Calculated properties

ScAuZnIn (F-43m), (110) surface, 9.4 Å film
functional: HSE
workfunction: 4.24 eV

(101) V5Mo4Rh surface (P4/mmm), 11.9 Å film
functional: r²SCAN
workfunction: 3.64 eV

Sr2Pt3Zn6 (P-62m), (10-10) surface, 6.7 Å film
functional: HSE
workfunction: 3.13 eV

CoNi2Au3Sn6 (C2/m), (100) surface, 12.7 Å film
functional: GGA-PBEsol
workfunction: 4.63 eV

(001) NbPtAu surface (Cmcm), 11.6 Å film
functional: r²SCAN
workfunction: 4.86 eV

(10-10) Ti5V7 surface (P-3m1), 8.6 Å film
functional: HSE12s
workfunction: 4.00 eV

(010) CaMg5Ag2 surface (Immm), 4.3 Å film
functional: r2SCAN+D3(BJ)-ATM
workfunction: 3.34 eV

(10-10) Ca3RhIn3Ge2 surface (P-62m), 19.0 Å film
functional: SOGGA
workfunction: 3.14 eV

ZrCu3 (P63/mmc), (0001) surface, 10.4 Å film
functional: HISS
workfunction: 4.09 eV

Mg2Ru2Sn, (100) slab, about 10 Å thick (on the ordered crystal's own axes)
functional: HSE
remark: doubtful: the cells may be in different spin or electronic states, so their differences needn't come from the stated change
workfunction: 3.81 eV

(010) Fe4Ni5 surface (Immm), 4.4 Å film
functional: GGA-PBEsol
remark: doubtful: a label or description may not fit the structure that was computed
workfunction: 4.35 eV

Sc4C2F3, B substituting for C in a sheet, 1 in 8
functional: r²SCAN
workfunction: 3.62 eV

Ni2AgIn2, (11-20) slab, about 9 Å thick, with Co for the outermost Ag
functional: BEEF-vdW
workfunction: 4.56 eV

MgCu2In, (110) slab, about 11 Å thick, with Zn for the outermost Cu
functional: r²SCAN
remark: doubtful
workfunction: 4.18 eV

BaIr2As2 (I4/mmm), (101) surface, 15.4 Å film
functional: BEEF-vdW
workfunction: 3.96 eV

(001) Pd2AuCu2 surface (C2/m), 4.3 Å film
functional: GGA-PBEsol
workfunction: 4.81 eV

SrMgGa4, (10-10) slab, about 12 Å thick (on the ordered crystal's own axes), with Al for the outermost Ga
functional: r²SCAN
workfunction: 4.22 eV

(10-10) In3PAs2 surface (P-3m1), 3.4 Å film
functional: MS-B86bl
workfunction: 4.30 eV

(11-20) Ir3Co4 surface (R3m), 3.9 Å film
functional: r²SCAN
workfunction: 4.56 eV

Au8AgZn6, (0001) film, about 11 Å thick (on the ordered crystal's own axes), with Pd for the outermost Au
functional: HISS
remark: doubtful: the k-mesh, or the interpolation on it, may be too coarse
workfunction: 4.66 eV

Ta5Te2, antimony-on-tantalum substitution (next to 13 Ta and 1 Te) in a sheet, 1 in 20
functional: optB88-vdW
remark: doubtful
workfunction: 4.18 eV

(100) Ti2ZnAl3 surface (Cmmm), 5.8 Å film
functional: r²SCAN
workfunction: 4.13 eV

(010) YIr2B2 surface (Fddd), 4.6 Å film
functional: r²SCAN
workfunction: 4.53 eV

(100) BaZn2Si2 surface (I4/mmm), 4.4 Å film
functional: PBEsol+D3
workfunction: 3.13 eV